Crystal & Space group & Functional & Result \\
\hline
trigonal CuTe & P-3m1 & r2SCAN+D4 & shear modulus 11 GPa; Young's modulus 30 GPa \\
monoclinic O2Si & C2/m & DD-r2SCANH & excess of the least direct gap over the band gap by DD-r2SCANH 0.00 eV \\
rhombohedral Li4MgSi2 & R-3m & r2SCAN+rVV10 & volume 15 Å³ per atom \\
rhombohedral Ga3Ni8Sn10Zn3 & R3m & DFT-r2SCAN & density 8.04 g/cm³; energy above competing phases 26 meV/atom; cohesive energy 3.64 eV/atom; states at Fermi level 0.33 per eV per atom \\